Computed values

crystal  space group  system  experiment  functional  remark  result
ordered Sn0.5Si0.5O2  F-43m, cubic  -  -  DFT (LDA)  doubtful  reciprocal of the direction-averaged inverse hole effective mass 2.439 m₀
Br2CaIRb  Pmma, orthorhombic  -2.4% uniaxial strain along [001]  -  DFT-PBE  -  total energy per atom referenced to zero strain 1.504 meV/atom; uniaxial stress (+ tensile, − compressive) -0.468 GPa
copper aluminum selenide (Cu2AlSe2)  I4/mmm, tetragonal  on the lattice of Cu2TlSe2  -  DFT-r2SCAN  -  electronic DOS in a window of about ±0.2 eV centered on the Fermi energy 0.498 states/eV per atom
titanium nickel silicide (TiNiSi2)  P4/mmm, tetragonal  -  -  DFT-PBEsol  -  cell volume per atom 12.5 A^3/atom
Ge6Si5Zr  Cm, monoclinic  -  -  vdW-DF-cx  -  E_f 0.09 eV atom⁻¹
lead hafnium tungsten sulfide (PbHf2W2S6)  P4/mmm, tetragonal  -  -  PET-OMAD-S (machine-learned potential)  -  lowest optical phonon frequency at Γ (imaginary shown as negative) -71.28 cm^-1
33R-SiC  R3m  +1.5% uniaxial strain along [11-20]  unstrained SiC (alpha, wurtzite, P63mc): electron mass 0.6 m_e (300 K)  DFT-r2SCAN  -  average electron effective mass 0.47 m₀
Ge2Ni3PdSi2  Pm, monoclinic  -  -  PET-OMat-S (machine-learned potential)  without LO-TO splitting  highest phonon wavenumber at q = 0 (without LO–TO splitting) 356 cm^-1
InAl2GaSe6  -  sheet  -  optB88-vdW  doubtful  electron affinity (EA) 5.47 eV
ordered InAs0.5Sb0.5  P-4m2, tetragonal  -  -  TPSS  -  E_f -0.12 eV atom⁻¹
aluminum indium gallium oxide (AlIn2GaO6)  R3, rhombohedral  on the lattice of ScIn2GaO6  -  DFT-PBE  -  calculated band gap 1.39 eV
CoCu2Al  R-3m  -  -  DFT-PBE  -  cell volume per atom 12.5 A^3/atom
PtS5SeSn2  P3m1, trigonal  -  -  GLLB-SC  -  reciprocal of the direction-averaged inverse hole effective mass 1.528 m₀
calcite-type cadmium carbonate  -  -  -  HSE06@PBE  -  calculated band gap 4.66 eV
manganese indium aluminum boride (Mn4InAlB4)  Cmmm, orthorhombic  +1.5% shear strain between [001] and [100]  -  DFT-PBEsol  -  calculated band gap 0.00 eV
aluminum tantalum nitride (Al3Ta3N8)  Pm, monoclinic  -1.5% biaxial strain in the (001) plane  -  DFT-PBEsol  doubtful  reciprocal of the direction-averaged inverse hole effective mass 1.619 m₀
Ga4N3P  P-43m, cubic  on the lattice of Al4PN3  -  PET-OMAD-S (machine-learned potential)  -  longitudinal wave velocity of the polycrystalline aggregate 7.005 km/s; polycrystalline shear wave velocity 3.666 km/s; elastic Debye temperature θD 524.0 K
hafnium zirconium titanium oxide (HfZrTi2O8)  P-4m2, tetragonal  -  -  AM05  -  cell volume per atom 12.7 A^3/atom
ordered Ga0.75Al0.25As  Pc, monoclinic  -  -  PET-OMat-S+D3(BJ) (machine-learned potential)  -  E_f -0.32 eV atom⁻¹
PtS2Se2Sn  -  ultrathin sheet  -  DFT-PBEsol  -  unit cell dimension a 3.665 Å; b 6.325 Å; mean nearest-neighbor separation 2.462 Å; geometric thickness (center to center of the outermost atoms) 3.108 Å; d_min(Pt–first shell) 2.394 Å; distance from platinum to the furthest atom in its first coordination sphere 2.513 Å
AuPdIn8 intermetallic  C222, orthorhombic  -  -  MACE-MPA-0 (machine-learned potential)  -  lowest optical phonon frequency at Γ (imaginary shown as negative) 35.15 cm^-1
AgCu5Al2 intermetallic  R-3m, rhombohedral  -  -  DFT-PBEsol  -  calculated band gap 0.00 eV
BaHfO9Si3  P-6c2, hexagonal  -  -  BLYP  -  average electron effective mass 0.62 m₀
TiSiO4  C2  -  -  SevenNet-l3i5 (machine-learned potential)  -  lowest optical phonon frequency at Γ (imaginary shown as negative) -27.37 cm^-1